1. iron nickel boride Fe3NiB4 (Imm2): PBEsol electronic DOS in a window of about ±0.2 eV centered on the Fermi energy 0.534 states/eV per atom, degree of spin polarisation around E_F -54.46 %, maximum local spin moment 1.347 Bohr magnetons
2. intermetallic Mo2Co (Fm-3m), at 10 GPa: LDA electronic DOS in a window of about ±0.2 eV centered on the Fermi energy 1.282 states/eV per atom, mean Fermi speed 3.403 10⁵ m/s
3. intermetallic W3Cr3Ga2 (Pmm2): PBEsol electronic DOS in a window of about ±0.2 eV centered on the Fermi energy 0.632 states/eV per atom
4. Ta2Nb2CN3 (I4/mmm), -1.5% biaxial strain in the (001) plane: PBEsol electronic DOS in a window of about ±0.2 eV centered on the Fermi energy 0.425 states/eV per atom, ΔE vs. the undeformed cell 13.89 meV per atom, mean biaxial stress (tension positive) -14.16 GPa
5. intermetallic CuInAl (F-43m), on the lattice of AuInAl: AM05 electronic DOS in a window of about ±0.2 eV centered on the Fermi energy 0.382 states/eV per atom, mean Fermi speed 11.35 10⁵ m/s
6. AlTlNP (P3m1): r2SCAN+rVV10 electronic DOS in a window of about ±0.2 eV centered on the Fermi energy 0.423 states/eV per atom, mean Fermi speed 5.454 10⁵ m/s
7. α-SnO (P4/nmm): PBE electronic DOS in a window of about ±0.2 eV centered on the Fermi energy 0.033 states/eV per atom
8. intermetallic FeNi (Pm-3m): rev-vdW-DF2 electronic DOS in a window of about ±0.2 eV centered on the Fermi energy 1.580 states/eV per atom, mean Fermi speed 2.378 10⁵ m/s, degree of spin polarisation around E_F -82.83 %, maximum local spin moment 2.686 Bohr magnetons; vs expt.: Fe0.5Ni0.5 (alloy, Fm-3m): ordered moment 2.6 μB (for Fe, neutron diffraction and magnetometry)
9. CoPdGe2 (P21), -2% biaxial strain in the (001) plane: PBE electronic DOS in a window of about ±0.2 eV centered on the Fermi energy 0.509 states/eV per atom
10. LiNbSe3 (R-3c), at 4 GPa: PBEsol electronic DOS in a window of about ±0.2 eV centered on the Fermi energy 0.150 states/eV per atom
11. Ag3Cu3Sn2 (Pm): PBEsol electronic DOS in a window of about ±0.2 eV centered on the Fermi energy 0.271 states/eV per atom
12. InGaBi2 (P3m1), on the lattice of InGaSb2: PBE electronic DOS in a window of about ±0.2 eV centered on the Fermi energy 0.087 states/eV per atom